Computed values

r2SCAN run on triclinic Ba5BeTa24O66 (P1, triclinic) finished: calculated bandgap energy = 3.9 eV
r2SCAN+U run on orthorhombic YCr7Sn8TaAs7O48 (Cmm2, orthorhombic) finished: crystal density = 6.21 g/cm3, decomposition energy (negative if stable) = 75 meV per atom
HSE06 run on trigonal LiLu2AgO4 (P-3m1, trigonal) finished: calculated bandgap energy = 4.1 eV
r2SCAN run on triclinic Y8PdIn7O24 (P-1, triclinic), (11-1) surface plane finished: surface energy γ = 1.3 J/m^2
r2SCAN run on monoclinic Ti12O23(O2) (Cm, monoclinic), gap: HSE06, wavelength: 589, thickness: 500 finished: calculated Kane energy at the minimum direct band gap = 0.00 eV
PBEsol run on tetragonal Mg5Pd2Pt4Tl (P4/mmm, tetragonal) finished: formation energy = -0.7 eV atom⁻¹
r2SCAN run on orthorhombic Ti2MnAl (Pmma, orthorhombic) finished: magnetization M = 0.0 μB/atom
r2SCAN run on rhombohedral Hf12TlC8Sb8 (R-3m, rhombohedral) finished: bulk modulus K = 58 GPa
r2SCAN+rVV10 run on PbNd4Te3 (I4/mmm) finished: crystal density = 7.53 g/cm3, decomposition energy (negative if stable) = -5 meV per atom, electronic density of states at the Fermi level N(EF) = 0.40 per eV per atom
a learned potential, on a structure that the potential relaxed and DFT didn't run on tetragonal Nb5Ru2Bi2 (I4/mmm, tetragonal) finished: volume of the MLFF-optimized structure without DFT optimization = 19.60 Å^3/atom, formation energy from a machine-learning potential on its own relaxed structure without DFT relaxation = -0.086 eV atom⁻¹, ML-potential decomposition energy (negative if stable, structure relaxed by the potential and not by DFT) = 110 meV per atom
r2SCAN run on Ta5GaSi3 (Pnma), (111) surface finished: surface energy γ = 2.1 J/m^2
r2SCAN+rVV10 run on trigonal La2RuIr3 (P-3m1, trigonal) finished: volume per atom = 19 Å^3/atom
r2SCAN+rVV10 run on cubic Mg27Te16Se7S4 (F-43m, cubic) finished: magnetization M = 0.0 μB/atom
r2SCAN run on hexagonal Ti9Ge2N8 (P63/mmc, hexagonal) finished: formation energy = -1.7 eV atom⁻¹
r2SCAN run on SrPt4P6 (C2/m) finished: bulk modulus K = 151 GPa
r2SCAN run on Tb2Co2I (P63/mmc) (remark: 4f moments left out; the magnetic order is undecided) finished: maximum local moment m_max = 1.66 μB, net magnetization = 0.27 T, absolute spin polarisation at the Fermi level = 17 %, ferromagnetic stabilization energy relative to the lowest competing magnetic order = 3 meV per magnetic atom
HSE06 run on Zn2Be4SeS5 (P1) finished: HSE06 hole complexity factor = 1.1, smallest principal hole effective mass (HSE06) = 0.43 m0, HSE06 hole effective mass along the heaviest direction = 1.39 m0, minimum same-k energy spacing between the topmost valence band and the next near the valence band maximum in HSE06 = 0.05 eV, assured hole complexity factor calculated with the HSE06 hybrid functional = 1.1, assured valence-band density of states effective mass at the HSE06 level = 0.77 m0
LDA run on orthorhombic Re2B (Fddd, orthorhombic) finished: volume per atom = 11 Å^3/atom
r2SCAN run on monoclinic K2Ti2O5 (C2/m, monoclinic) finished: elongation ratio of the Wulff shape = 1.48, particle flatness (Wulff model) = 1.35, Wulff area fraction of the main facet family = 37 %, mean surface energy of the equilibrium morphology = 0.54 J/m^2, formation energy of a 5 nm nanoparticle = -2.841 eV atom⁻¹, particle sphericity from the Wulff construction = 0.86
r2SCAN run on triclinic Al6CrV4SiO24 (P1, triclinic) finished: formation energy = -2.8 eV atom⁻¹
r2SCAN run on Rb2Ag2Cu2TiWS8 (Pma2) finished: formation energy = -0.8 eV atom⁻¹
PBEsol run on cubic Hf3N4 (I-43d, cubic) finished: magnetization M = 0.0 μB/atom
HSEsol run on monoclinic ordered In16SbTe7.5S15.5 (Pm, monoclinic) finished: formation energy = -0.5 eV atom⁻¹
r2SCAN run on cubic Nb2N3 (Ia-3, cubic) finished: modulus of rigidity (G) = 84 GPa, Young's modulus = 227 GPa
r2SCAN run on tetragonal NbCoAl (P4122, tetragonal) finished: formation energy = -0.4 eV atom⁻¹
r2SCAN run on orthorhombic TiW2N4 (Pnnm, orthorhombic) finished: crystal density = 10.62 g/cm3, cohesive energy = 6.71 eV atom⁻¹, electronic density of states at the Fermi level N(EF) = 0.057 per eV per atom
r2SCAN run on trigonal HfCoRu2Al2 (P-3m1, trigonal) finished: calculated bandgap energy = 0.0 eV
PET-MAD corrected by r2SCAN, by classical dynamics at 300 K run on rhombohedral Sc2Te3 (R-3m, rhombohedral), temperature: 1200 finished: linear thermal expansivity at 300 K by molecular dynamics using an interatomic potential corrected by density functional theory = 18.0 ppm/K
r2SCAN run on ThP2O7 (P21) finished: modulus of rigidity (G) = 19 GPa, Young's modulus = 50 GPa
HSE06+D3 run on rhombohedral ThTi6S14 (R-3, rhombohedral) finished: crystal density = 3.60 g/cm3, decomposition energy (negative if stable) = 145 meV per atom
PBEsol run on NaCuIn2S4 (I-42m) finished: bulk modulus K = 56 GPa
r2SCAN run on tetragonal ScCu14Al (P4/mmm, tetragonal), (101) surface plane (remark: on the ScCu7 side of (101), with the saddle 0.27 eV below the gas) finished: kinetic barrier to dissociative adsorption of NH3 gas with the r2SCAN meta-GGA = 0.00 eV